Simulation summary

Ni3Cu [I4/mmm, tetragonal] was studied in PET-OMat-S (machine-learned potential), where its formation energy per atom equals 0.0 eV per atom. a (110)-oriented MoFeCuMg surface [P4mm, tetragonal] (film thickness 3.7 Å) was studied in PBEsol, where its density of states within about 0.2 eV of the Fermi energy equals 0.655 states/eV per atom, its spin polarization near the Fermi level equals -26.09 % and its largest atomic spin magnetic moment equals 2.591 Bohr magnetons.